r²SCAN run on amorphous In-Ga-Zn-O (In:Ga:Zn = 2:2:1), O atom (of a hydroxyl; neighbours Zn at 2.01 Å (which has 4 O), In at 2.14 Å (6 O), In at 2.54 Å (6 O); H at 0.981 Å; 0.98 Å from the defect) at interstitial H (charge -1; as a hydroxyl; nearest metals Zn at 2.5 Å, In at 2.7 Å, Zn at 2.7 Å, In at 3.0 Å and Ga at 3.1 Å) (remark: such values missed their lab check; a learned potential made the glass; metals trap two of the electrons, and in HSE06 such forms are almost never as stable as charge +1) finished: ¹⁷O quadrupolar coupling constant C_Q = -5.76 MHz, asymmetry parameter η of the electric field gradient tensor = 0.43
LAK on r2SCAN geometries run on amorphous oxide of In and Ga in the atomic ratio 1:1, O atom (bonded to 2 In and 1 Ga; 2.48 Å from the defect) at interstitial H (charge -1; as H on metal; nearest metals Ga at 1.7 Å, In at 2.0 Å, In at 2.7 Å, Ga at 3.0 Å and In at 3.6 Å) (remark: such values missed their lab check; a learned potential made the glass; usually not the lowest form at this charge) finished: ¹⁷O quadrupolar coupling constant C_Q = -2.82 MHz
LAK on r2SCAN geometries run on amorphous In-Ga-Zn-O (In:Ga:Zn = 1:1:2), O atom (bonded to 1 In, 1 Ga and 2 Zn; 3.56 Å from the defect) at an O vacancy holding two H (charge +2; as one H on metal and a hydroxyl; the missing O was bonded to 2 In and 2 Zn; nearest metals In at 2.0 Å, Zn at 2.5 Å, In at 2.8 Å, Zn at 3.1 Å and Zn at 3.5 Å) (remark: such values missed their lab check; a learned potential made the glass) finished: ¹⁷O quadrupolar coupling constant C_Q = -1.96 MHz
LAK on r2SCAN geometries run on amorphous In-Ga-Zn-O (In:Ga:Zn = 4:2:3), O atom (bonded to 1 In and 2 Ga; 2.46 Å from the defect) at an O vacancy (charge +2; the missing O was bonded to 1 Ga and 2 Zn; nearest metals Zn at 2.0 Å, Ga at 2.1 Å, Zn at 2.3 Å, In at 3.5 Å and Ga at 3.6 Å) (remark: such values missed their lab check; a learned potential made the glass) finished: ¹⁷O quadrupolar coupling constant C_Q = 5.13 MHz